{"compound": "interstitial H near the interface of amorphous Al2O3 on amorphous In3GaZn2O8", "system": "0.2 Å into the amorphous Al2O3 from interface 2, bonded to 1 O at charge +1, bonded to 1 Ga at charge -1", "method": "TASK", "remark": "one site in one model; the H stays a proton, with its electrons on the stack's own atoms; the same calculation in HSE06 missed its lab check", "U_eff (q = 0) [eV]": -3.14}
{"compound": "monoclinic HfO2", "space_group": "P21/c", "system": "interstitial Co, charge +1, spin 1, about Ci symmetry, nucleus: O with 4 Hf at 2.17 to 2.27 Å, 2.61 Å from the atom with the most spin, mean of 2 alike", "method": "r2SCAN on HSE06 geometries", "CQ(¹⁷O) [MHz]": 1.15, "spin-up minus spin-down electron count in the atom's Voronoi cell [electrons]": 0.021}
{"compound": "amorphous InGaZnO4 (cooled at 270 K/ps)", "system": "Ga atom (bonded to 4 O; 3.65 Å from the defect) at interstitial H (charge +1; as a hydroxyl; nearest metals Ga at 2.3 Å, Zn at 2.5 Å, Zn at 2.7 Å, In at 2.8 Å and In at 3.5 Å)", "method": "HSE06 on r2SCAN geometries", "remark": "such values missed their lab check; a learned potential made the glass; includes a lasting rearrangement of the glass", "⁷¹Ga quadrupole coupling constant (C_Q) [MHz]": 11.1}
{"compound": "sinoite (Si₂N₂O)", "system": "N monovacancy, net magnetization 0 μB (q = +1), 1 μB (q = 0)", "method": "DD-r2SCAN", "remark": "the same atoms are lower as another defect", "ΔQ (+1/0) [amu^½ Å]": 3.12, "max. atomic displacement, +1/0 [Å]": 0.38}